Computed values

ordered Zn2Sn0.5Si0.5O4 [F-43m, No. 216] / vdW-DF-cx / mean electron mass: 0.23 m_e
VRuNb2O8 [Immm, No. 71] / r2SCAN (remark: doubtful: it includes the strain energy of another functional's geometry) / energy of formation: -2.4 eV/atom
tungsten hemiboride (W2B) [I4/mcm, No. 140], (1 0 1) surface, film thickness 5.4 Å / r2SCAN / work function: 4.2 eV
VGeSn [Fdd2], (010) surface, 6.7 Å film / PBE (remark: doubtful) / density of states within about 0.2 eV of the Fermi level: 0.901 states/eV per atom / spin polarisation near the Fermi level: 15.73 % / largest spin moment on one atom: 1.645 μB